Calculated properties

We ran r²SCAN on the (0 0 1) facet of Mg6Pt5Ag (P2/m) (6.8 Å film) and found that its theoretical VBM–CBM gap is 0.00 eV.
We ran vdW-DF3-opt1 on Ba2MgS2I2 (I4/mmm) and found that its theoretical VBM–CBM gap is 2.28 eV.
We ran vdW-DF3-opt2 on the (1 0 0) facet of NbCu2 (I4/mmm) (8.1 Å film) and found that its theoretical VBM–CBM gap is 0.00 eV.
We ran HSE06 on SrCuTaS4 (P21/m) and found that its theoretical VBM–CBM gap is 3.08 eV.
We ran evGW0@r²SCAN on Cs2P3 (Fmmm) and found that its theoretical VBM–CBM gap is 2.19 eV.
We ran HSE06+D3(BJ) on Mo2WZrS6Te2 (Cm) and found that its theoretical VBM–CBM gap is 0.00 eV.
We ran HSE06 on HgSbP (P3m1) and found that its theoretical VBM–CBM gap is 0.00 eV.
When the (010) surface of La3As2S (Immm) (9.0 Å film) is calculated with GAM, the theoretical VBM–CBM gap is 0.00 eV.
We ran LDA on the (0 0 1) facet of Li9BiSb2 (Immm) (20.8 Å film) and found that its theoretical VBM–CBM gap is 0.72 eV.
When the (110) surface of YPtPdIn (F-43m) (7.1 Å film) is calculated with PBEsol, the theoretical VBM–CBM gap is 0.00 eV.
When CoCuIn3 (P3m1) is calculated with PBEsol+DMFT, the theoretical VBM–CBM gap is 0.00 eV.
When ZnHgIn8Sb8Se2 (Cm) is calculated with N12, the theoretical VBM–CBM gap is 0.00 eV.
We ran SCAN on BeZnGe2N4 (Ama2) and found that its theoretical VBM–CBM gap is 2.09 eV.
When HfZrPd12In2 (I4/mmm) is calculated with r²SCAN+SOC, the theoretical VBM–CBM gap is 0.00 eV.
We ran HISS on a two-dimensional (2D) nanosheet of Hf2TiSnS8 (C2/m) (1 layer) and found that its theoretical VBM–CBM gap is 1.82 eV.
We ran HSE06 on the (1 1 0) facet of MgPtCuIn (F-43m) (4.5 Å film) and found that its theoretical VBM–CBM gap is 0.00 eV.
When the (1 0 0) facet of Pd2Ni (I4/mmm) (5.4 Å film) is calculated with HSE06, the theoretical VBM–CBM gap is 0.00 eV.
When the (100) surface of BiGaO3 (Pnma) (8.4 Å film) is calculated with SCAN+rVV10, the theoretical VBM–CBM gap is 2.67 eV.
We ran r²SCAN+SOC on Ti3Nb3Ge2Si (P-62m) and found that its theoretical VBM–CBM gap is 0.00 eV.
We ran HSE06 on the (1 0 0) facet of LaIrRhSnP (P4/nmm) (6.2 Å film) and found that its theoretical VBM–CBM gap is 0.00 eV.
When the (0 1 0) facet of CaZr5N6 (C2/m) (14.6 Å film) is calculated with r²SCAN, the theoretical VBM–CBM gap is 0.00 eV.
We ran HSE06 on KNa2NiO2 (I4/mmm) (remark: doubtful) and found that its theoretical VBM–CBM gap is 2.79 eV.
When Ba2CaMgPt4Ga4 (C2/m) is calculated with vdW-DF-C09, the theoretical VBM–CBM gap is 0.00 eV.
We ran HSE06 on lonsdaleite (carbon) and found that its theoretical VBM–CBM gap is 4.39 eV. Measurements on C (diamond, Fd-3m) find a band gap of 5.5 eV (bulk).
We ran HSE06 on a (001) film of ZrTa8Nb2 (about 7 Å thick (on the ordered crystal's own axes), with W for the outermost Ta) and found that its theoretical VBM–CBM gap is 0.00 eV.
We ran HSE06 on the (0001) facet of ScAl2Si2 (P-3m1) (18.5 Å film) and found that its theoretical VBM–CBM gap is 0.00 eV.
When the (010) surface of PdAu4Al (Amm2) (4.0 Å film) is calculated with HISS+SOC, the theoretical VBM–CBM gap is 0.00 eV.
We ran LDA on Hf3V3Ag4 (Amm2) and found that its theoretical VBM–CBM gap is 0.00 eV.
When the (1 1 0) facet of Ta5W4Pd (P4/mmm) (9.1 Å film) is calculated with HSE06, the theoretical VBM–CBM gap is 0.00 eV.
When a thin film exposing the (100) face of Zr2Ni2Sb (about 10 Å thick (on the ordered crystal's own axes), with Cu for the outermost Ni) is calculated with PBEsol+DMFT, the theoretical VBM–CBM gap is 0.00 eV.
When Nb2In (P2_1/m) is calculated with PBEsol (remark: doubtful: it relaxed to a cell whose proportions differ from the given one's by over 8%), the theoretical VBM–CBM gap is 0.00 eV.
We ran HSE06 on TlPS3 (Immm) and found that its theoretical VBM–CBM gap is 2.84 eV.